monoclinic CdSn$_2$I$_3$Br$_3$ (space group #8) by r2SCAN+rVV10 (remark: doubtful: the cell and its end members may not have kept one structure) → energy of mixing from CdSn2I6 and CdSn2Br6 in the C2/m structure 24.43 meV/atom